First-principles data

A Si-on-C antisite defect adjacent to a Mg dopant on a Si site (SiC–MgSi) in 4H-CSi (on the quasi-cubic site of C and the quasi-cubic site of Si, net spin 0 μB at charge 0 and 1 μB at charge -1) was studied in HISS (remark: such values missed their lab check), where its relaxation energy (charge 0, from the geometry of charge -1) equals 0.38 eV, its Huang Rhys factor (charge 0, from the geometry of charge -1) equals 7.7, its effective phonon energy (charge 0, along the 0/-1 configuration coordinate) equals 42 meV, its relaxation energy (charge -1, from the geometry of charge 0) equals 0.42 eV, its Huang Rhys factor (charge -1, from the geometry of charge 0) equals 8.2 and its effective phonon energy (charge -1, along the 0/-1 configuration coordinate) equals 44 meV.
Within DFT-HSE06, a Ge dopant on a Si site adjacent to a C dopant on a Si site (GeSi–CSi) in β-N4Si3 (spin state with total moment 0 μB for defect charge 0 and 1 μB for defect charge -1, metastable form of the defect at charge 0) (remark: from an extrapolated curve; such values missed their lab check) is found to have a relaxation energy (charge -1, from the geometry of charge 0) of 2.10 eV and a Huang Rhys factor (charge -1, from the geometry of charge 0) of 49.
H in an interstitial position adjacent to a vacant In site (H_i–Va_In) in GaInO4Zn [P2/m] (cation-ordered model, 6-fold O-coordinated In site, mean neighbour distance 2.19 Å, spin moment 1 μB at charge +1 and 0 μB at charge 0) was studied in DD-r²SCAN (remark: one charge is never the lowest (negative U); such values missed their lab check), where its relaxation energy (charge +1, from the geometry of charge 0) equals 1.53 eV, its Huang Rhys factor (charge +1, from the geometry of charge 0) equals 47, its effective phonon energy (charge +1, along the +1/0 configuration coordinate) equals 30 meV, its relaxation energy (charge 0, from the geometry of charge +1) equals 1.62 eV, its Huang Rhys factor (charge 0, from the geometry of charge +1) equals 48 and its effective phonon energy (charge 0, along the +1/0 configuration coordinate) equals 31 meV.
H in an interstitial position adjacent to a vacant Hf site (H_i–Va_Hf) in monoclinic HfO2 [P2_1/c] (spin state with total moment 0 μB for defect charge -1 and 1 μB for defect charge -2, metastable form of the defect at charge -2) was studied in DD-r²SCAN (remark: one charge is never the lowest (negative U); from an extrapolated curve; such values missed their lab check), where its relaxation energy (charge -1, from the geometry of charge -2) equals 3.19 eV.
A Co dopant on an Al site (CoAl) in AlN (M_tot = 4 μ_B at q = 0, M_tot = 3 μ_B at q = -1) was studied in DFT-r2SCAN (remark: such values missed their lab check), where its relaxation energy (charge 0, from the geometry of charge -1) equals 0.58 eV, its Huang Rhys factor (charge 0, from the geometry of charge -1) equals 6.9, its effective phonon energy (charge 0, along the 0/-1 configuration coordinate) equals 75 meV, its relaxation energy (charge -1, from the geometry of charge 0) equals 0.59 eV, its Huang Rhys factor (charge -1, from the geometry of charge 0) equals 7.0 and its effective phonon energy (charge -1, along the 0/-1 configuration coordinate) equals 74 meV.